Simulation summary

According to EAM (force field), FePtCo [P3m1] has a stiffness matrix element C44 of 43.97 GPa, a Poisson's ratio (Voigt–Reuss–Hill average) of 0.374, an isotropic aggregate VP of 4.158 km/s, a transverse acoustic velocity vT in polycrystalline form of 1.862 km/s and a Debye temperature derived from elastic moduli of 271.0 K.
At the GGA-PBE level, NaCrO2 (sodium chromium oxide) [C2/m, monoclinic] (uniaxial strain ∥ [001]: +1.5%) shows a net magnetic moment μ of 0.00 Bohr magnetons per atom.
According to GGA-PBEsol, ordered Sn0.4Ge0.6Se [C2/m, monoclinic] has a cell parameter a of 13.46 angstrom, a unit-cell edge length b of 4.033 angstrom, a lattice parameter c of 9.880 angstrom, a density ρ of 6.048 g cm⁻³, a mean nearest-neighbor separation of 2.794 angstrom and a conventional unit cell angle β of 119.5 deg.
At the r²SCAN level, Ti3VSi4 [Pm, monoclinic] shows an enthalpy of formation of -0.69 eV/atom.
According to r²SCAN+rVV10, InBN2 [R3m, rhombohedral] has a theoretical Eg of 1.12 eV.
At the MACE-MPA-0 (machine-learned potential) level, InNbO4 [I-4m2] shows an enthalpy of formation of -2.27 eV/atom.
According to MACE-MPA-0 (machine-learned potential), SrSnO3 (strontium tin oxide) [R-3, rhombohedral] (uniaxial strain ∥ [0001]: -3%) has an energy relative to the unstrained structure of 5.319 meV/atom and a tension-positive uniaxial stress of -3.734 GPa.
At the GGA-PBEsol level, In3P2As [Cm, monoclinic] (Cm ordering, 44% unlike pairs) shows an enthalpy of formation of -0.19 eV/atom.